formula & space group & functional & result \\
\hline
Cs$_3$Ag$_2$Br & P4/mmm, no. 123 & LDA & G$_{VRH}$ 8.59 GPa; Young's modulus (Voigt–Reuss–Hill average) 21.81 GPa; elastic stiffness constant C$_{11}$ 22.86 GPa; elastic stiffness constant C$_{12}$ 11.85 GPa; elastic stiffness constant C$_{13}$ 12.26 GPa; elastic stiffness constant C$_{33}$ 23.35 GPa \\
Hg$_3$SbAs$_2$P$_3$ & P31m, no. 157 & rVV10 & G$_{VRH}$ 9.37 GPa; Young's modulus (Voigt–Reuss–Hill average) 24.88 GPa; frequency of the highest optical mode at Γ in the computed cell 380.5 cm⁻¹; mixing energy relative to HgAsP and HgSbP in the P3m1 structure 3.476 meV per atom; Hill-averaged Poisson ratio 0.327 \\